## hydroxylated anatase TiO₂(001) surface with a terminal OH density of 4.7 nm⁻², reaction O-Ti(OMe)3* + H2O → O-Ti(OH)(OMe)2* + MeOH (co-reactant's ligand exchange; following O-H* + Ti(OMe)4 → O-Ti(OMe)3* + MeOH; the grafted Ti is bonded to one O and one OH of the surface), A = 1.28 nm² per surface cell
r²SCAN+rVV10 results
remark: the saddle covers only a later part of the step
TS bond length of the longer of the two Ti–O bonds that are cleaved: 3.73 Å
lower bound on ν_imag at the transition state: 246 cm-1